DFT results

Within LAK, AgAu5Hf4Pd2 (I4mm) (I4mm ordering, 10% unlike pairs) (remark: doubtful: it includes the strain energy of another functional's geometry) is found to have an energy per atom referenced to the I4mm-ordered phase with 40% unlike pairs of 6.876 meV/atom.